Computed values

CaCu5-type lanthanum pentanickel (space group P6/mmm)
functional: r²SCAN
E_form: -0.23 eV/atom
expt.: formation enthalpy -0.2745 eV/atom (CaCu5 type)